DFT results

Compound  Space group  Case  Theory  Remark  Result  measured
HfZrO4  Pc  (010) surface, 15.1 Å film  SevenNet-l3i5 (machine-learned potential)  -  surface energy 1.6 J/m²  -
VW3  Cmmm  -  DFT (PBEsol)  -  density of states within about 0.2 eV of the Fermi level 0.480 states/eV per atom; mean Fermi velocity 6.226 10⁵ m/s  -
ordered In0.625Ga0.125Al0.25P  #42  -  SevenNet-l3i5 (machine-learned potential)  -  volume 24 Å³ per atom  -
Ba2LaNbO6  #12  (010) surface plane, slab thickness = 6.1 Å  DFT (PBE)  doubtful: it includes the strain energy of another functional's geometry  surface energy 0.9 J/m²  -
rock-salt LaS  Fm-3m  (001) surface, 5.8 Å film  DFT (PBEsol)  -  work function 2.4 eV  LaS (phase not stated): work function 4.15 eV (1700 K, thermionic emission)
titanium orthosilicate  #5  niobium-for-titanium substitution (Nb_Ti), 1 of 6 replaced  hybrid DFT (HSE06)  -  theoretical widest gap near the Fermi level 4.267 eV; theoretical gap between filled and empty levels 1.326 eV; net spin moment of the cell 1 μB; largest spin moment on one atom 0.326 μB  -
PtPd2Ni3Si3  Amm2  (010) surface, 15.7 Å film  DFT (PBEsol)  -  surface energy 2.0 J/m²  -
LCO  #123  (110) surface plane, slab thickness = 8.3 Å  SevenNet-0 (machine-learned potential)  -  surface energy 0.3 J/m²  -